Computed values

Task: estimate the rVV10 result for iron(III) oxide bromide in P2/c, No. 13 (remark: doubtful: the gap is so narrow that the bands may be inverted).
Answer: CBM effective mass 2.08 m_e

Task: estimate the HSE06 result for SrY$_{2}$Cl$_{8}$ in P4/mmm, No. 123.
Answer: CBM effective mass 0.93 m_e

Task: estimate the PBEsol+D3(BJ) result for CH$_{3}$Cl$_{3}$Sn in Pnma, No. 62 (strained +1.2% in shear between [001] and [010]).
Answer: CBM effective mass 0.79 m_e

Q: What does r2SCAN+D3(BJ) give for Se$_{2}$S in P1, No. 1 ((001) in-plane biaxial strain of -1.2%)?
A: The CBM effective mass is 0.37 m_e.

Q: What does rev-vdW-DF2 give for orthophosphoric acid in Cm, No. 8 (external pressure of 4 GPa)?
A: The CBM effective mass is 0.48 m_e.

Task: estimate the r2SCAN+D3(BJ) result for SiP$_{2}$O$_{6}$F$_{2}$ in P-3, No. 147 ((0001) biaxial strain, ε$_{∥}$ = +1.5%, ε$_{⊥}$ = 0).
Answer: CBM effective mass 0.55 m_e

Q: What does r2SCAN+D3(BJ) give for PdTe2Br6 in P-1 (at 2 GPa)?
A: The CBM effective mass is 0.50 m_e.

Task: estimate the PBEsol result for K$_{4}$Li$_{2}$AlGaP$_{4}$ in I222, No. 23.
Answer: CBM effective mass 0.68 m_e